First-principles data

PBEsol+DMFT predicts that the (10-10) hexagonal MgNi2In surface in P6_3/mmc, hexagonal (3.7 Å thin film) has a largest lasting magnetic moment of any d shell in the paramagnetic regime of 0.186 μ_B, a maximum instantaneous local moment of a d shell of 0.936 μ_B and a mass enhancement factor of 1.607. PBEsol+DMFT gives a Pd(Hg) center in stannite Cu2HgSiTe4 in I-42m, tetragonal (on 1 of 4 sublattice sites) a largest lasting magnetic moment of any d shell in the paramagnetic regime of 0.042 μ_B and a maximum instantaneous local moment of a d shell of 0.479 μ_B. PBEsol+DMFT predicts that tetragonal Co4Pt in I4/m, tetragonal has a largest lasting magnetic moment of any d shell in the paramagnetic regime of 0.841 μ_B, a maximum instantaneous local moment of a d shell of 1.649 μ_B and a mass enhancement factor of 2.300. PBEsol+DMFT predicts that orthorhombic barium cobaltate (BaCoO3) in Cmcm, orthorhombic has a largest lasting magnetic moment of any d shell in the paramagnetic regime of 1.092 μ_B, a maximum instantaneous local moment of a d shell of 1.671 μ_B and a mass enhancement factor of 4.084. PBEsol+DMFT predicts that the (100) surface of RuWO5 in Pmma (7.7 Å film) has a largest lasting magnetic moment of any d shell in the paramagnetic regime of 0.301 μ_B, a maximum instantaneous local moment of a d shell of 1.589 μ_B and a mass enhancement factor of 1.238. PBEsol+DMFT gives a neutral As(i) center in tetragonal ZnMnAsO in P4mm, tetragonal (periodic cell with 32 atoms) a largest lasting magnetic moment of any d shell in the paramagnetic regime of 4.658 μ_B and a maximum instantaneous local moment of a d shell of 4.693 μ_B. PBEsol+DMFT gives the (1 1 0) cubic Mg2NiAg surface in Fm-3m, cubic (4.5 Å thin film) a largest lasting magnetic moment of any d shell in the paramagnetic regime of 0.060 μ_B, a maximum instantaneous local moment of a d shell of 0.859 μ_B and a mass enhancement factor of 1.158. PBEsol+DMFT gives a neutral V(Ta) center in triclinic TaMoS4 in P1, triclinic (periodic cell with 36 atoms) a largest lasting magnetic moment of any d shell in the paramagnetic regime of 0.173 μ_B and a maximum instantaneous local moment of a d shell of 1.747 μ_B. PBEsol+DMFT gives C54 TiSi2 in Fddd a largest lasting magnetic moment of any d shell in the paramagnetic regime of 0.079 μ_B, a maximum instantaneous local moment of a d shell of 1.637 μ_B and a mass enhancement factor of 1.095. PBEsol+DMFT predicts that a Ta(V) center (site 1 of 2) in triclinic ordered WVS3.5Se0.5 in P1, triclinic (on 1 of 4 sublattice sites) has a largest lasting magnetic moment of any d shell in the paramagnetic regime of 0.689 μ_B and a maximum instantaneous local moment of a d shell of 1.879 μ_B. PBEsol+DMFT gives L12 Fe3Pt in Pm-3m, cubic a largest lasting magnetic moment of any d shell in the paramagnetic regime of 2.270 μ_B and a maximum instantaneous local moment of a d shell of 2.642 μ_B. PBEsol+DMFT predicts that Ba2CaRuO6 in Fm-3m (remark: not the ground state) has a largest lasting magnetic moment of any d shell in the paramagnetic regime of 1.386 μ_B and a maximum instantaneous local moment of a d shell of 2.077 μ_B.